First-principles data

When La2PtO2 [I4/mmm] is calculated with AM05, the atomic volume is 19.5 Å³/atom.